{"compound": "gaseous SeMe(NiPr2)", "system": "name: (diisopropylamido)(methyl)selenium", "method": "binary-encounter-Bethe (BEB) theory on Hartree-Fock orbitals with an ωB97M-V threshold", "remark": "this method missed its lab check", "peak value of the total electron ionisation cross-section Q_ion [Å²]": 25.3}
{"compound": "gaseous MoH2F", "system": "name: fluorodihydridomolybdenum", "method": "binary-encounter-Bethe (BEB) theory on G0W0 levels//ωB97X-D3(BJ)", "remark": "not checked against measurements", "peak value of the total electron ionisation cross-section Q_ion [Å²]": 7.65, "electron kinetic energy at the ionisation cross-section peak (E_peak) [eV]": 78}
{"compound": "gaseous GeH(GeH3)", "system": "name: (germyl)hydridogermanium", "method": "binary-encounter-Bethe (BEB) theory on G0W0 levels//ωB97X-D3(BJ)", "remark": "this method missed its lab check", "peak value of the total electron ionisation cross-section Q_ion [Å²]": 9.99}
{"compound": "gaseous TiCl3Br", "system": "name: bromotrichlorotitanium", "method": "binary-encounter-Bethe (BEB) theory on G0W0 levels//ωB97X-D3(BJ)", "remark": "not checked against measurements", "peak value of the total electron ionisation cross-section Q_ion [Å²]": 17.3, "electron kinetic energy at the ionisation cross-section peak (E_peak) [eV]": 68}
{"compound": "gaseous SbCl2(OMe)", "system": "name: dichloro(methoxo)antimony", "method": "binary-encounter-Bethe (BEB) theory on G0W0 levels//ωB97X-D3(BJ)", "remark": "this method missed its lab check", "peak value of the total electron ionisation cross-section Q_ion [Å²]": 15.8}
{"compound": "gaseous Nb(NH2)4", "system": "name: tetraamidoniobium", "method": "binary-encounter-Bethe (BEB) theory on G0W0 levels//ωB97X-D3(BJ)", "remark": "not checked against measurements", "peak value of the total electron ionisation cross-section Q_ion [Å²]": 18.2, "electron kinetic energy at the ionisation cross-section peak (E_peak) [eV]": 72}
{"compound": "gaseous Cu(N2)", "system": "name: (dinitrogen)copper", "method": "binary-encounter-Bethe (BEB) theory on G0W0 levels//ωB97X-D3(BJ)", "remark": "not checked against measurements", "peak value of the total electron ionisation cross-section Q_ion [Å²]": 7.64, "electron kinetic energy at the ionisation cross-section peak (E_peak) [eV]": 91}
{"compound": "gaseous Hf(NMe2)3(SMe)", "system": "name: tris(dimethylamido)(methanethiolato)hafnium", "method": "binary-encounter-Bethe (BEB) theory on G0W0 levels//ωB97X-D3(BJ)", "remark": "not checked against measurements", "peak value of the total electron ionisation cross-section Q_ion [Å²]": 39.0, "electron kinetic energy at the ionisation cross-section peak (E_peak) [eV]": 70}
{"compound": "gaseous Zr(NMe2)3", "system": "name: tris(dimethylamido)zirconium", "method": "binary-encounter-Bethe (BEB) theory on G0W0 levels//ωB97X-D3(BJ)", "remark": "not checked against measurements", "peak value of the total electron ionisation cross-section Q_ion [Å²]": 32.8, "electron kinetic energy at the ionisation cross-section peak (E_peak) [eV]": 70}
{"compound": "gaseous Zr(allyl)Cl3", "system": "name: (allyl)trichlorozirconium", "method": "binary-encounter-Bethe (BEB) theory on G0W0 levels//ωB97X-D3(BJ)", "remark": "not checked against measurements", "peak value of the total electron ionisation cross-section Q_ion [Å²]": 22.5, "electron kinetic energy at the ionisation cross-section peak (E_peak) [eV]": 70}
{"compound": "gaseous Ni(NMe2)", "system": "name: (dimethylamido)nickel", "method": "binary-encounter-Bethe (BEB) theory on G0W0 levels//ωB97X-D3(BJ)", "remark": "not checked against measurements", "peak value of the total electron ionisation cross-section Q_ion [Å²]": 13.9, "electron kinetic energy at the ionisation cross-section peak (E_peak) [eV]": 83}
{"compound": "gaseous SnH2(OMe2)", "system": "name: (dimethyl ether)dihydridotin", "method": "binary-encounter-Bethe (BEB) theory on Hartree-Fock orbitals with an ωB97M-V threshold", "remark": "this method missed its lab check", "peak value of the total electron ionisation cross-section Q_ion [Å²]": 12.4}
{"compound": "gaseous n-C3F7I", "system": "name: heptafluoro-1-iodopropane", "method": "binary-encounter-Bethe (BEB) theory on G0W0 levels//ωB97X-D3(BJ)", "remark": "this method missed its lab check", "peak value of the total electron ionisation cross-section Q_ion [Å²]": 16.7}
{"compound": "gaseous Li(dmae)", "system": "name: (2-dimethylaminoethoxo)lithium", "method": "binary-encounter-Bethe (BEB) theory on Hartree-Fock orbitals with an ωB97M-V threshold", "remark": "this method missed its lab check", "peak value of the total electron ionisation cross-section Q_ion [Å²]": 16.2}
{"compound": "gaseous PbMe4", "system": "name: tetramethyllead", "method": "binary-encounter-Bethe (BEB) theory on Hartree-Fock orbitals with an ωB97M-V threshold", "remark": "this method missed its lab check; too low, as an outer core shell is left out", "peak value of the total electron ionisation cross-section Q_ion [Å²]": 17.1}
{"compound": "gaseous SnH2(NHMe2)", "system": "name: (dimethylamine)dihydridotin", "method": "binary-encounter-Bethe (BEB) theory on G0W0 levels//ωB97X-D3(BJ)", "remark": "this method missed its lab check", "peak value of the total electron ionisation cross-section Q_ion [Å²]": 14.6}
{"compound": "gaseous Te(OH)(OtBu)", "system": "name: (tert-butoxo)(hydroxo)tellurium", "method": "binary-encounter-Bethe (BEB) theory on G0W0 levels//ωB97X-D3(BJ)", "remark": "this method missed its lab check", "peak value of the total electron ionisation cross-section Q_ion [Å²]": 20.5}
{"compound": "gaseous Si(SiH3)F2", "system": "name: difluoro(silyl)silicon", "method": "binary-encounter-Bethe (BEB) theory on G0W0 levels//ωB97X-D3(BJ)", "remark": "this method missed its lab check", "peak value of the total electron ionisation cross-section Q_ion [Å²]": 9.34}
{"compound": "gaseous CClBr2I", "system": "name: dibromochloroiodomethane", "method": "binary-encounter-Bethe (BEB) theory on G0W0 levels//ωB97X-D3(BJ)", "remark": "this method missed its lab check", "peak value of the total electron ionisation cross-section Q_ion [Å²]": 19.1}
{"compound": "gaseous TaCl4(acac)", "system": "name: (acetylacetonato)tetrachlorotantalum", "method": "binary-encounter-Bethe (BEB) theory on G0W0 levels//ωB97X-D3(BJ)", "remark": "not checked against measurements", "peak value of the total electron ionisation cross-section Q_ion [Å²]": 33.5, "electron kinetic energy at the ionisation cross-section peak (E_peak) [eV]": 74}
{"compound": "gaseous ZrH(NHMe)3", "system": "name: hydridotris(methylamido)zirconium", "method": "binary-encounter-Bethe (BEB) theory on G0W0 levels//ωB97X-D3(BJ)", "remark": "not checked against measurements", "peak value of the total electron ionisation cross-section Q_ion [Å²]": 23.3, "electron kinetic energy at the ionisation cross-section peak (E_peak) [eV]": 72}
{"compound": "gaseous TiCp(OMe)3", "system": "name: (cyclopentadienyl)trimethoxotitanium", "method": "binary-encounter-Bethe (BEB) theory on G0W0 levels//ωB97X-D3(BJ)", "remark": "not checked against measurements", "peak value of the total electron ionisation cross-section Q_ion [Å²]": 30.7, "electron kinetic energy at the ionisation cross-section peak (E_peak) [eV]": 78}
{"compound": "gaseous GaMe(NH3)", "system": "name: ammine(methyl)gallium", "method": "binary-encounter-Bethe (BEB) theory on G0W0 levels//ωB97X-D3(BJ)", "remark": "this method missed its lab check", "peak value of the total electron ionisation cross-section Q_ion [Å²]": 11.0}
{"compound": "gaseous SnBr2", "system": "name: tin dibromide", "method": "binary-encounter-Bethe (BEB) theory on G0W0 levels//ωB97X-D3(BJ)", "remark": "this method missed its lab check", "peak value of the total electron ionisation cross-section Q_ion [Å²]": 13.4}